Simulation summary

Si3Ge in the P-4m2 structure with 2.08% substitution of Ge by Sb (2.5×10²⁰ cm⁻³), chemically ordered alloy, periodic neutral impurities, r2SCAN lattice of the undoped host, spin-orbit coupling neglected / TASK on r²SCAN geometries (remark: not checked against measurements; the sampled k-points may miss some valleys) / Fermi energy measured from the bottom of the conduction band 0.302 eV
reaction ZrF(NH2)(g) + e⁻ → Zr(NH2)(g) + F⁻(g) / PBE0-D3(BJ)//ωB97X-D3(BJ) (remark: not checked against measurements; a ground state's spin is unsure) / thermodynamic threshold energy at 0 K 3.50 eV
MoO(NH3)Cl2* → MoO(NH3)Cl* + Cl* on the Mo/N-terminated β-Mo2N(001) surface / rev-vdW-DF2 (remark: this method puts whole depositions too far uphill) / energy change of the surface reaction, each species adsorbed on its own -0.38 eV
gaseous HfCl(OMe)2⁺, singlet, cation of: chlorodimethoxohafnium / ωB97X-D3(BJ) / distance between Hf and Cl 2.302 Å / r(Hf-O) (center to ligand) 1.854 Å / bond angle ∠(Cl–Hf–O) 112 deg / O-Hf-O bond angle 112 deg
short-circuited Ta(001)/Hf0.5Zr0.5O2(001)/Ta(001) capacitor with the film in the ferroelectric Pca2_1 phase, single-domain cation-ordered film of 8 cation layers, sharp interfaces, bcc Ta electrodes strained to the film lattice, P relative to cubic fluorite / r²SCAN+rVV10 (remark: not checked against measurements) / E_z in the film (+z along the out-of-plane polarization) -2.0 MV/cm
wurtzite-type BeO with magnesium substituted on 8.33% of the cation sites, unstressed single-domain crystal, disorder represented by a single Be44Mg4O48 quasirandom cell / LDA (remark: not checked against measurements) / d33 2.7 pm/V / d31 -1.3 pm/V / d15 -1.2 pm/V / effective piezoelectric coefficient d33,f of a clamped film along c 2.07 pm/V
oxygen vacancy near the a-Al2O3/a-InGaZn4O7 interface, layer: amorphous Al2O3, distance from interface 1: 5.2 Å, bonded atoms: 3 Al, Fermi level: VBM of a-InGaZn4O7, reference: O2 molecules / HISS (remark: one site in one model; not checked against measurements) / ΔE_f, charge state 0 6.99 eV
Pca2₁ HfO2 with Gd on 6.25% and Nb on 6.25% of the cation sites, zero stress, single Hf28Gd2Nb2O64 SQS cell, homogeneous polarization switching with polar and spacer layers interchanged / HSE06 on r²SCAN+rVV10 geometries (remark: not checked against measurements; may be too low, as this method's own top may lie elsewhere; another path to the same state is lower) / energy barrier for polarization reversal 32.7 meV per formula unit
GeSi3 (P-4m2, No. 115), point defect K_Si, ordered alloy, Wyckoff position 2g with 2 Si and 2 Ge neighbors at an average distance of 2.38 Å / HSE06 (remark: may be too deep; a charge may not be stable; this method missed its lab check) / transition level ε(2-/0) measured from the VBM 0.89 eV / transition level ε(2-/0) measured down from the CBM 0.03 eV
H2O adsorbed on hydroxylated wurtzite ZnO(10-10), with 3.0 terminal OH, 3.0 bridging OH and 3.0 H2O per nm², not dissociated, surface concentration 0.75E14 cm-2 / HSE06-D3//r²SCAN+rVV10 (remark: not checked against measurements) / adsorption energy (negative if bound) -0.62 eV
sinoite (Si2ON2), point defect Ca_Si / DD-RSH-CAM (remark: a charge may not be stable; the host's gap may be too wide) / transition level ε(1-/0) measured from the VBM 2.58 eV / transition level ε(1-/0) measured down from the CBM 5.53 eV
Si44N62H26 model of a-SiN:H with 20% hydrogen content, reaction Si-H + H2O → Si-OH + H2 of one molecule with one Si-H bond, at one 1.48 Å bond picked for a low product, with the attacked Si bonded to 1 H and 3 N, and the leaving H to 1 Si, in the product / r²SCAN+rVV10 (remark: the glass is a bond-switching model) / q_Bader(attacked Si) 3.14 e / q_Bader(O of the molecule) -1.49 e
Ti(CH3CH(CH2)CH3)CpCl2 adsorbed on Al-terminated γ-TiAl(110) / rev-vdW-DF2 / total net Bader charge summed over the adsorbate atoms -1.89 e / work-function difference between the surface with and without the adsorbate, one adsorbate per 1.83 nm² -0.10 eV / top harmonic vibrational frequency of the adsorbed species 3142 1/cm
polar orthorhombic (Pca21) HfO2 with Lu on 3.12% of the cation sites and Nb on 3.12% of the cation sites, stress-free, one quasi-random Hf30LuNbO64 cell, uniform polarization reversal with oxygen crossing the cation planes, through Pbcm / PBEsol (remark: the same calculation in r2SCAN+rVV10 missed its lab check; real films switch at far lower fields) / homogeneous-switching coercive field from the path's steepest slope, forward 19.5 MV/cm / intrinsic coercive field from the maximum slope of the switching path, backward 19.9 MV/cm
acid dissociation equilibrium [In(NH2OH)(H2O)5]³⁺ ⇌ [In(NH2OH)(OH)(H2O)4]²⁺ + H⁺ in water, ligand, in any protonation state: hydroxylamine / ωB97M-V/SMD//B3LYP-D4 with 12 explicit outer waters plus a DLPNO-CCSD(T) correction found without them (remark: the same calculation in ωB97M-V/SMD missed its lab check; the method's mean absolute error on like measurements is 1.9 log units) / acidity constant pK_a at 25 °C 2.2
hydrogen-terminated silicon (110) with one Si-H bond per top-layer atom, etch step F2(g) → F (on the site's neighbour H) + F (on the site's own Si), with the surface's Si-H parted, which frees HF (the first reaction of F2 near the Si-Si back bond of (*Si)(*SiH)2SiH), 1.25 nm² slab model / HSE06-D3(BJ)//r²SCAN+rVV10 (remark: not checked against measurements) / E_rxn (product minus isolated reactants) -6.75 eV